Calculated properties

| Formula | Space group | Method | Electron effective mass [electron masses] |
|---|---|---|---|
| GeBr2 | P21/c | r²SCAN+rVV10 | 0.60 |
| C23H32N4 | P1 | r²SCAN+rVV10 | 17.00 |